monoclinic Ga₂RuMg₈ in C2/m by r2SCAN → spectral reflectance R(λ) at 450 nm 67 %, spectral reflectance R(λ) at 550 nm 63 %, spectral reflectance R(λ) at 633 nm 62 %, spectral reflectance R(λ) at 650 nm 62 %
CuZnGa4 in I4/mcm by r2SCAN → compression modulus 82 GPa